Simulation summary

MoCuAl4 [I4/mmm], V_Cu⁰ center, 24-atom supercell, elemental reference states / r²SCAN / formation energy 1.28 eV
CaZn [Cmcm], H_i⁰ center, Ca-rich case, periodic cell with 24 atoms / GGA-PBEsol / formation energy -0.42 eV
In3Al5PAs7 [Pm], Al_As⁰ center (site 7 of 7), 32-atom supercell, elemental reference states / PET-OMat-S+D3(BJ) (machine-learned potential) / formation energy 3.08 eV
ZrMoN2 [R-3], neutral Zr vacancy (site 2 of 2), 48-atom cell, from the pure elements / GGA-PBEsol / formation energy 4.61 eV
CaMgGe [P4/nmm], V_Mg⁰ center, 48-atom supercell, elemental reference states / r²SCAN (remark: doubtful) / formation energy 1.58 eV
Cu3VS2Te2 [Cmm2], v_Cu⁰ center (site 1 of 2), 32-atom supercell, elemental reference states / r²SCAN / formation energy 0.99 eV
Zr7TiN8 [P4/mmm], V_Zr⁰ center (site 1 of 3), 32-atom supercell, elemental reference states / r2SCAN+SOC (remark: doubtful: it includes the strain energy of another functional's geometry) / formation energy 3.14 eV
RuPt6Pd [P4/mmm], V_Pt⁰ center (next to 2 Pd, 8 Pt and 2 Ru), 32-atom supercell, elemental reference states / GGA-PBEsol / formation energy 1.34 eV
Ba2CaAu3Sn4 [P-4m2], O_i⁰ center, 30-atom supercell, elemental reference states / HSE (remark: doubtful: it includes the strain energy of another functional's geometry) / formation energy -2.88 eV
Pd3Au8 [C2/m], Au_i⁰ center, Au-rich case, periodic cell with 33 atoms / vdW-DF2 (remark: doubtful: it includes the strain energy of another functional's geometry) / formation energy 7.01 eV
Ta2WTiC4 [Cmmm], V_C⁰ center (next to 2 Ta, 2 Ti and 2 W), 32-atom supercell, elemental reference states / SevenNet-0 (machine-learned potential) / formation energy 0.10 eV
Ti2SbS [R3m], V_Sb⁰ center, 52-atom supercell, elemental reference states / GGA-PBEsol (remark: doubtful) / formation energy 2.15 eV
MgIn2VO6 [R3], v_V⁰ center, 40-atom supercell, elemental reference states / GGA-PBEsol / formation energy 7.32 eV
Ti3C2O [C2/m], V_C⁰ center (site 3 of 3), 36-atom supercell, elemental reference states / GGA-PBEsol / formation energy 1.74 eV
CaMnNiP2 [I-4m2], V_Ca⁰ center, 25-atom supercell, elemental reference states / PET-OMat-S (machine-learned potential) / formation energy 2.61 eV
NaTi5Se8 [C2/m], Na_i⁰ center, 28-atom supercell, elemental reference states / HSE (remark: doubtful: it includes the strain energy of another functional's geometry) / formation energy -0.45 eV
NaSrVF6 [P312], F_i⁰ center, 27-atom supercell, elemental reference states / r2SCAN+D3(BJ) / formation energy -2.38 eV
La2ScZrAs4 [P2/m], V_La⁰ center (site 1 of 2), 32-atom supercell, elemental reference states / r2SCAN+SOC (remark: doubtful: it includes the strain energy of another functional's geometry) / formation energy 4.46 eV
Zn4SnGeO8 [C2/m], neutral Ge-on-Zn antisite (4-fold site), 28-atom cell, from the pure elements / MACE-MPA-0+D3(BJ) (machine-learned potential) / formation energy 1.86 eV
Ti6TaAlC4 [P-6m2], O_i⁰ center, 48-atom supercell, elemental reference states / LDA (remark: doubtful: it includes the strain energy of another functional's geometry) / formation energy -6.04 eV
Zr2Ge [P31m], V_Ge⁰ center (site 1 of 2), Ge-rich case, periodic cell with 27 atoms / AM05 (remark: doubtful: it includes the strain energy of another functional's geometry) / formation energy 3.76 eV
Rh2In5 [C2/m], V_In⁰ center (14-fold site), Rh-rich case, periodic cell with 28 atoms / GGA-PBEsol / formation energy 0.96 eV
GeS [Amm2], neutral H interstitial, 24-atom cell, Ge-rich / r2SCAN-L (remark: doubtful: it includes the strain energy of another functional's geometry) / formation energy 0.71 eV
ScW2Fe9 [R-3m], V_Fe⁰ center (12-fold site), 36-atom supercell, elemental reference states / GGA-PBEsol / formation energy 1.73 eV
CrNi3Te4 [P-43m], V_Te⁰ center, 32-atom supercell, elemental reference states / SevenNet-l3i5 (machine-learned potential) / formation energy 2.61 eV
ZrSn3S7Se [P3m1], V_Sn⁰ center (site 2 of 3), 36-atom supercell, elemental reference states / rVV10 / formation energy 4.72 eV
CrAlF6 [R-3], V_Al⁰ center, 32-atom supercell, elemental reference states / GGA-PBEsol / formation energy 10.14 eV
Sc3IrO6 [R-3], neutral Ir vacancy (site 1 of 2), 40-atom cell, from the pure elements / LDA (remark: doubtful: it includes the strain energy of another functional's geometry) / formation energy 1.99 eV
Ti10PdSb5 [C2], Ti_Sb⁰ center (next to 10 Ti), 32-atom supercell, elemental reference states / HSE (remark: doubtful: it includes the strain energy of another functional's geometry) / formation energy 2.32 eV
Hf3MoFe8 [Cm], V_Hf⁰ center (next to 12 Fe, 1 Hf and 3 Mo), 36-atom supercell, elemental reference states / BEEF-vdW (remark: doubtful: it includes the strain energy of another functional's geometry) / formation energy 2.85 eV
LaRhSb2 [C2/m], V_La⁰ center, 32-atom supercell, elemental reference states / HSE (remark: doubtful: it includes the strain energy of another functional's geometry) / formation energy 3.96 eV
SrCaPt [F-43m], neutral Ca-on-Sr antisite, 48-atom cell, from the pure elements / SCAN+rVV10 (remark: doubtful: it includes the strain energy of another functional's geometry) / formation energy -0.17 eV